[r2SCAN] BaGeTeO6 (P-31c): average on-site IFC (Ba) = 90 N/m, average on-site IFC (Ge) = 425 N/m, average on-site IFC (Te) = 765 N/m, average on-site IFC (O) = 245 N/m
[r²SCAN + spin-orbit coupling] Ca4O3F2 (C2/m), electron transport: absolute Seebeck coefficient S(T = 600 K) at doping level N = 1e+18 cm⁻³ = -526 uV/K, absolute Seebeck coefficient S(T = 600 K) at doping level N = 1e+19 cm⁻³ = -331 uV/K, absolute Seebeck coefficient S(T = 600 K) at doping level N = 1e+20 cm⁻³ = -163 uV/K, absolute Seebeck coefficient S(T = 600 K) at doping level N = 1e+21 cm⁻³ = -67 uV/K
[HSE06 + spin-orbit coupling] monoclinic CoSb2 (P21/c): undoped Seebeck coefficient along the best-conducting direction at room temperature = 7 uV/K, undoped Seebeck coefficient along the best-conducting direction at 600 K = 9 uV/K, undoped Seebeck coefficient along the best-conducting direction at 900 K = 2 uV/K, S (undoped, second-best conducting axis, 300 K) = -14 uV/K, S (undoped, second-best conducting axis, 600 K) = -32 uV/K, S (undoped, second-best conducting axis, 900 K) = -32 uV/K
[r²SCAN+rVV10] Ba3Ag2S4 (C2/m): rms vibrational amplitude of silver along a single axis at T = 298 K = 0.144 Å, rms vibrational amplitude of barium along a single axis at T = 298 K = 0.103 Å, rms vibrational amplitude of sulfur along a single axis at T = 298 K = 0.104 Å
[r²SCAN+rVV10] MoSeS (P-6m2): rms vibrational amplitude of molybdenum along a single axis at T = 298 K = 0.066 Å, rms vibrational amplitude of selenium along a single axis at T = 298 K = 0.074 Å, rms vibrational amplitude of sulfur along a single axis at T = 298 K = 0.077 Å
[HSE06 + spin-orbit coupling] CrW3O12 (P1), electron transport: (PF/τ)_max (300 K) = 17 ×10¹⁰ W/(m K² s), (PF/τ)_max (600 K) = 23 ×10¹⁰ W/(m K² s), (PF/τ)_max (900 K) = 22 ×10¹⁰ W/(m K² s)
[r2SCAN] BaMg2Si2O7 (C2/c): calculated lowest direct bandgap = 5.53 eV
[r²SCAN + spin-orbit coupling] BaIn2P2 (P21/m), hole transport (remark: The undoped crystal's own electrons and holes change the coefficient by 10 μV/K or more up to 10¹⁹ per cm³ at 900 K, and the second set's often at heavier doping and lower temperature too. Those values hang on the gap, and on giving electrons and holes the same relaxation time. r2SCAN usually makes a gap too narrow. HSE06 gives these bands a gap of 0.96 eV): (PF/τ)_max (300 K) = 5.1 ×10¹⁰ W/(m K² s), (PF/τ)_max (600 K) = 14 ×10¹⁰ W/(m K² s), (PF/τ)_max (900 K) = 22 ×10¹⁰ W/(m K² s)